Simulation summary

crystal & symmetry & case & functional & r2SCAN rms vibrational amplitude of Tl per Cartesian direction at 298 K [Å] \\
\hline
Ba$_3$Pt$_8$Tl & R3m, #160 & element: Tl & r2SCAN, harmonic & 0.125 \\